First-principles data

When Ce substituting for Zr in monoclinic ZrO2 (space group P21/c, #14) is calculated with r2SCAN (remark: this charge state isn't settled), the Bader charge of the Ce atom (defect charge +2) is 2.40 e.